[DFT (r2SCAN)] monoclinic Ti2Mo2C3 (space group C2/m), (100) slab, terminated by a half-occupied layer of C, with TiMo beneath: WF = 5.03 eV
[hybrid DFT (HSE06)] monoclinic Sn2S3 (space group P2_1/m), (001) slab, S-terminated, with Sn beneath, from the bulk band edges: E_vac − E_VBM = 5.84 eV [expt.: Sn2S3 (Pnma): ionisation energy 4.66 eV (single crystal, 300 K, XPS)]
[DFT (r2SCAN)] La2AuGaAl6 (space group P4mm), (112) surface, ending in 2 Al over La2Al4: WF = 4.03 eV
[r2SCAN with HSE06 band edges] monoclinic CaIn2F8 (space group C2/m), fluorine vacancy, 4i site at (0.19, 0, 0.81), under the growth conditions most favorable for the defect: defect formation energy at mid-gap = -0.80 eV
[DFT (r2SCAN)] monoclinic KBiO2 (space group C2/c), (010) slab, K-terminated, with Bi beneath, from the bulk band edges: E_vac − E_VBM = 3.94 eV
[DFT (r2SCAN)] tetragonal Sc2Mg2Cu2AuZn (space group P-4m2), neutral copper vacancy, lattice site 1a (0 0 0), μ_Cu at the Cu-rich limit: ΔEf = 0.59 eV
[r2SCAN with HSE06 band edges] Ta2O3(TeO3)2 (space group P21/c), Ta on Te's site, site 4e at 0.46 0.06 0.83, in the growth that favours it most: defect formation energy at mid-gap = 1.94 eV
[hybrid DFT (HSE06)] monoclinic In2Nb3F9 (space group C2/m), (110) slab, InF-terminated, with F beneath, from the bulk band edges: electron affinity (EA) = 2.57 eV
[r2SCAN+rVV10 with HSE06 band edges] Zn3In2Se6 (space group R3), Mg on In's site, site 3a at 0 0 0.16 (remark: further charges may be stable): PL FWHM (300 K, electron capture, initial charge 0) = 0.36 eV
[r2SCAN+rVV10] tetragonal Cu2MoSe4 (space group P-42m), small electron polaron (remark: no self-trapped carrier was found): polaron binding energy = 0.00 eV
[DFT (r2SCAN)] InP3 (space group R-3m), (0001) surface, ending in In over 3 P: surface energy = 0.39 J m⁻²
[DFT (r2SCAN)] cubic Nb6Co16Si7 (space group Fm-3m), (100) slab, Nb4Si3-terminated, with 4 Co beneath: WF = 4.05 eV